formula  symmetry  functional  result
cubic Mn-Co-Ru-Al compound MnCoRuAl  F-43m, #216  r²SCAN  free-carrier plasma energy without interband screening 3.21 eV; lowest bulk plasmon energy 18.98 eV; opaque-surface solar absorptance α_sol 45 %; T_lum (film thickness 10 nm) 17 %; ⟨ε_2^inter⟩ (800–2500 nm) 29
CeIr2Si2  I4/mmm  r²SCAN  bulk elastic modulus 158 GPa
triclinic C24H18BrCo2KO8  P-1, #2  r2SCAN+rVV10  mean Bader atomic volume of potassium 21.4 Å3; mean Bader atomic volume of cobalt 9.9 Å3; mean Bader atomic volume of hydrogen 5.4 Å3; mean Bader atomic volume of carbon 9.3 Å3; mean Bader atomic volume of oxygen 17.0 Å3; mean Bader atomic volume of bromine 44.7 Å3
orthorhombic sodium cadmium fluoride (Na2CdF4)  Pbam, #55  r²SCAN  hole mass along the b-axis 4.1 m₀; c-axis hole mass m_h,c 7.3 m₀; hole effective mass along the a axis 17 m₀
V3Fe4  R-3  r²SCAN  elastic constant C11 265 GPa; elastic constant C12 63.4 GPa; elastic constant C13 58.3 GPa; elastic constant C33 266 GPa; elastic constant C44 93.6 GPa; elastic constant C14 -4.2 GPa
hexagonal Hf-Rh-Pt compound HfRhPt  P63/mmc, #194  r²SCAN  bulk resistivity times mean free path along the axis where the product is largest 18.1 ×10⁻¹⁶ Ω m²
rhombohedral Rh2CaTeO6  R3, #146  r²SCAN  electron band mass 1.50 m₀
tetragonal KRbGeI4  I4mm, #107  r2SCAN+rVV10  density of states effective mass for electrons 0.80 m₀; conduction-band effective DOS at 300 K 1.8e+19 per cm³; energy difference between the first and second conduction bands 0.00 eV; hole effective mass m_h* 0.12 m₀; hole density-of-states effective mass 0.49 m₀; N_v at 300 K 8.6e+18 per cm³
Ba2NbVO6  I4/mmm  r2SCAN+U  elastic constant C11 326 GPa; elastic constant C12 95.0 GPa; elastic constant C13 93.7 GPa; elastic constant C33 274 GPa; elastic constant C44 90.3 GPa; elastic constant C66 107 GPa
V9Au2Al  Pmmm  r²SCAN  enthalpy of formation -0.15 eV atom⁻¹
MnRh4Al3  I4/mmm  r²SCAN  distance between the nearest rhodium and aluminum atoms 2.57 angstrom; distance between the nearest manganese and rhodium atoms 2.61 angstrom
FeSn2F11  Ibam  r2SCAN+U  enthalpy of formation -2.54 eV atom⁻¹
monoclinic AuRbGeSe3  C2/m, #12  r2SCAN+rVV10  mean Bader charge on rubidium atoms 0.84 e; mean Bader charge on gold atoms -0.09 e; mean Bader charge on germanium atoms 1.02 e; mean Bader charge on selenium atoms -0.59 e
orthorhombic MgHBr  Pbca, #61  r2SCAN+rVV10  distance between the nearest magnesium and hydrogen atoms 1.90 angstrom; distance between the nearest magnesium and bromine atoms 2.69 angstrom
orthorhombic Sc-Pd-Al compound Sc5Pd6Al  Immm, #71  r²SCAN  Drude plasma energy ħΩ_p 4.78 eV; Fermi velocity v_F (rms) 5.19 ×10⁵ m/s; ρλ 11.9 ×10⁻¹⁶ Ω m²; min. plasma freq. 4.22 eV; ω_p,max 5.54 eV; resistivity–mean free path product along the best axis 9.21 ×10⁻¹⁶ Ω m²
rhombohedral Hf-Pd-Zn compound Hf3Pd2Zn7  R-3m, #166  r²SCAN  total magnetic moment per atom 0.18 μ_B/atom